Computed values

compound; symmetry; theory; optical dielectric constant (real part, 633 nm); imaginary part of the dielectric function at 633 nm
Y2PdZn7; P-4m2, no. 115; r2SCAN; -12; 8.3
Ag2Au4In3; C2/m; r2SCAN; -20; 22
Ca3PtSi3; C2/m, no. 12; r2SCAN; 9.0; 11
MgAg2Ge; P4/mmm, no. 123; r2SCAN; -7.9; 19